With ωB97M-V//ωB97X-D3(BJ), we obtain for the gas-phase conversion of MoCl5 to Mo(CH3CH2O)Cl4 via protonolysis by CH3CH2OH with release of HCl an Eckart tunneling correction factor for the highest transition state at 100 °C of 1, an Eckart tunneling correction factor for the highest transition state at 200 °C of 1, an Eckart tunneling correction factor for the highest transition state at 300 °C of 1 and an Eckart tunneling correction factor for the highest transition state at 400 °C of 1.